Compound	Symmetry	Method	Volume per atom [Å³ per atom]
GaB4N3As2	R3m	GFN1-xTB (tight binding)	10.2